Simulation summary

PBEsol on HSE06 geometries run on hexagonal La2O3 (space group P-3m1), Hf–vacancy defect pair (Hf_La–V_O), charge -3, spin 1, on the O site with 4 La at a mean 2.39 Å, about Cs symmetry, nucleus: La with 7 O at 2.39 to 2.82 Å, 6.58 Å from the atom with the most spin (remark: hardly checked against measurements for such a metal; the ground state is unsure; the orbital term is left out, and may be large; the isotropic part lacks core polarization) finished: ¹³⁹La isotropic hyperfine coupling constant = 7.08 MHz, b(¹³⁹La) (A∥ = a_iso + 2b) = -0.14 MHz